Calculated properties

[PBEsol] monoclinic Ca4FeMn2C5 (space group C2/m): mean bond length at the Mn site for 2-fold coordination = 1.885 Å